Calculated properties

YGaN2 [R3m] (lattice fixed to that of ScGaN2) was studied in DFT (PBEsol), where its lowest optical phonon at the zone centre (negative if imaginary) equals -64.21 cm⁻¹. Within PET-MAD-S 1.6 (machine-learned potential), Na4GaICl4 [C2/m] is found to have a shear modulus (Hill average) of 12.36 GPa, a Young's modulus (Hill average) of 31.23 GPa, a highest zone-centre vibration of the computed cell of 192.8 cm⁻¹, an energy of mixing from Na4GaI5 and Na4GaCl5 in the C2/m structure of 24.83 meV/atom, a Poisson's ratio (Hill average) of 0.264 and a longitudinal speed of sound in a polycrystal of 3.704 km/s.